Computed values

We ran r2SCAN on Pt at the Cu position (Pt_Cu) in Ag3CuCo2Sn2 in R-3m (site fraction 1/4) (remark: doubtful) and found that its net magnetic moment of the simulation cell (spin only) is 10.12 Bohr magnetons. When Mg2Pb3S4Se (11-20) in R-3m (6.0 Å thick film) is calculated with optPBE-vdW (remark: doubtful: it includes the strain energy of another functional's geometry), the surface energy γ is 0.66 J m⁻². When the (100) surface of In4AlAs2Sb3 in Imm2 (8.9 Å film) is calculated with N12-SX, the calculated direct gap Eg,dir is 1.308 eV. When YFe2GeP in I4mm is calculated with r2SCAN, the V/N is 14.7 Å3/atom. When a sheet of HfZrSnSe6 in R3 (1 layer) is calculated with optB88-vdW, the ionisation energy is 6.09 eV. When CsI2 in C2/m is calculated with PBEsol, the incompressibility is 8 GPa. When Pb at the Mg position (Pb_Mg) in MgGa in Cmcm (site fraction 1/12) is calculated with mBEEF (remark: doubtful: it includes the strain energy of another functional's geometry), the substitutional energy is 1.03 eV. We ran TM on FrCuO2 (100) in Cmcm (13.7 Å thick film) and found that its EA is 2.56 eV. We ran MS0 on Pb at the Ge position (Pb_Ge) in Ti2TaGe in P4/mmm (site fraction 1/8) and found that its D(E) averaged from about 0.4 eV below to about 0.4 eV above EF is 0.794 states/eV per atom. When La8P4SeS2 in C2/m is calculated with PBEsol, the V/N is 27.6 Å3/atom. When Pd4MgAl3 in Im-3m is calculated with r2SCAN, the density is 7.607 g/cm^3, the mean NN distance is 2.660 Å, the unit cell dimension a is 6.143 Å, the average distance d_avg from Al to the 8 nearest atoms is 2.660 Å and the average distance d_avg from Mg to the 8 nearest atoms is 2.660 Å. When TiCo3 (0001) in R-3m (18.4 Å thick film) is calculated with r2SCAN (remark: doubtful), the D(E) averaged from about 0.2 eV below to about 0.2 eV above EF is 0.824 states/eV per atom, the spin polarisation in the vicinity of the Fermi level is -73.17 % and the maximum local spin moment is 1.590 Bohr magnetons. When Sr at the Ca position (Sr_Ca) in CaCo3Ga2 in P6/mmm (site fraction 1/6) is calculated with PBEsol, the substitutional energy is 0.49 eV. When CrRh2 (10-10) in P6_3/mmc (6.9 Å thick film) is calculated with PBEsol (remark: doubtful), the mean NN distance is 2.455 Å, the height difference between the highest and lowest nuclei in the film is 5.813 Å and the minimum nearest-neighbour distance is 2.421 Å. When the (110) surface of Sc2RuPd in P4/mmm (6.8 Å film) is calculated with r2SCAN+SOC, the surface energy γ is 1.86 J m⁻². We ran rMS-RPBEl on Sb at the Ni position (Sb_Ni) in Ni2B (dinickel boride) in I4/mcm (site fraction 1/16) and found that its D(E) averaged from about 0.4 eV below to about 0.4 eV above EF is 0.497 states/eV per atom. When As at the Si position (As_Si) in Ba2Ga3Si in Fmmm (site fraction 1/4) is calculated with r2SCAN+SOC, the D(E) averaged from about 0.4 eV below to about 0.4 eV above EF is 0.381 states/eV per atom. We ran LDA on TiNbGe in I4/mmm (remark: doubtful: it includes the strain energy of another functional's geometry) and found that its ΔEf is -0.57 eV/atom. We ran r2SCAN+SOC on alpha-diniobium carbide in Pnma and found that its D(E) averaged from about 0.4 eV below to about 0.4 eV above EF is 0.364 states/eV per atom. We ran PBEsol+D3 on KLi2AsBr6 (11-20) in R-3 (13.4 Å thick film) and found that its ionisation energy is 6.58 eV. When In3Sn in I4/mmm is calculated with MACE-MPA-0 (machine-learned potential) (remark: doubtful: it relaxed to a cell whose proportions differ from the given one's by over 8%), the lowest q = 0 optical phonon frequency ν_opt (minus sign if imaginary) is 44.17 1/cm. We ran r2SCAN+SOC on the (10-10) surface of Y3AuAl3Ge2 in P-62m (18.1 Å film) and found that its work function is 2.86 eV. We ran PET-OMat-S (machine-learned potential) on NaFeH3 in P63/mmc and found that its incompressibility is 33 GPa. We ran SevenNet-0 (machine-learned potential) on ordered HfCuSn0.5Si0.5As in P-4m2 and found that its V/N is 17.2 Å3/atom. We ran r2SCAN on Sc5CoNi4 (110) in P4/mmm (4.4 Å thick film) and found that its work function is 3.30 eV. When a neutral In vacancy defect (Vac_In) (next to 3 Ag, 3 Au, 3 In and 2 Ni) in NiAuAgIn2 in P3m1 (30-atom host supercell, chemical potentials taken from the elemental phases) is calculated with N12 (remark: doubtful: it includes the strain energy of another functional's geometry), the defect formation energy is 1.22 eV. When Hf2GaC in P6_3/mmc is calculated with PET-OMat-S (machine-learned potential), the V/N is 16.5 Å3/atom. When Mg3N2 (magnesium nitride) in R-3c is calculated with HSE06, the calculated electronic band gap is 2.34 eV. As measured, Mg3N2 (anti-bixbyite, Ia-3) has a band gap of 2.8 eV. We ran BEEF-vdW on Co4Si3Ge in Cm and found that its ΔEf is -0.34 eV/atom. When Sb at the As position (Sb_As) in La2AsSe in I4_1/amd (site fraction 1/8) is calculated with r2SCAN+SOC (remark: doubtful: it includes the strain energy of another functional's geometry), the substitutional energy is 0.91 eV. When ordered K0.5Na0.5CaBr3 in R3 is calculated with PBEsol+D3, the ΔEf is -2.27 eV/atom. We ran PBEsol on CuIn2Sn2 in C2/c and found that its V/N is 22.9 Å3/atom.